We ran a mean-field microkinetic model on optB88-vdW//rev-vdW-DF2 (worse than guessing on published processes) on thermal ALD of ScSi on Sc/Si-terminated ScSi(010) (axes c < a < b) from Sc(N(CH3)2)3, then Si3H8 (doses: 10 Pa for 2 s then 100 Pa for 10 s, with 5 s purges) (remark: this model missed its lab check; the model has no silicide that is richer in Si; growth from the precursor alone may be false; the model has no sink for the precursor's carbon, so any that stays limits growth; saturation is unsure, as dense layers rebuild the surface; no growth of ScSi, with solid SiC favoured; that may be false, as this functional puts deposition too far uphill) and found that its net growth per cycle (GPC) of Sc at 100 °C is 0.00 atoms/nm² and its net growth per cycle (GPC) of Sc at 200 °C is 0.00 atoms/nm².